compound; space group; system; expt.; theory; remark; result
Sr5Zn2; C2/c; -; -; SG4; -; calculated bandgap 0.00 eV
CsKLi2Cd2O4; Cm; -; -; HSE06; -; "volumetric mass density 4.762 g/cm³; ⟨dNN⟩ 2.209 Å; a 11.51 Å; b-axis length 3.622 Å; length of lattice vector c 8.111 Å; lattice angle β of the conventional cell 101.7 deg"
V2Ru4GaSi; P42/mmc; -; -; MACE-MPA-0 (machine-learned potential); -; heat of formation -0.46 eV atom⁻¹
Sc3ZrSn2N2; P3m1; neutral Sn vacancy (next to 3 Sc, 6 Sn and 3 Zr), 32-atom cell, from the pure elements; -; r2SCAN+SOC; doubtful: it includes the strain energy of another functional's geometry; formation enthalpy 2.18 eV
Ga4Al2P3Sb3; Pm; Ga-site Zn (ZnGa) (next to 1 P and 3 Sb), 1 of 8 replaced; -; GAM; -; substitutional energy 0.61 eV
Ba2Ca2SbBiS; I4mm; (1 0 0) face, film thickness 10.4 Å; -; mBEEF; -; calculated minimum direct band gap 1.158 eV
B1 baria; -; Ba-site Zr (ZrBa), 1 of 16 replaced; undoped BaO (Fm-3m): band gap = 3.8 eV; LDA; -; "calculated maximum bandgap in the neighbourhood of the Fermi energy 1.712 eV; calculated E_LUMO − E_HOMO 0.000 eV"
CaLaPt4Sn2; P-6m2; neutral antisite Ca on the La sublattice (CaLa), 32-atom simulation cell; -; PBEsol; -; density of states within about 0.4 eV of the Fermi energy 0.491 states/eV per atom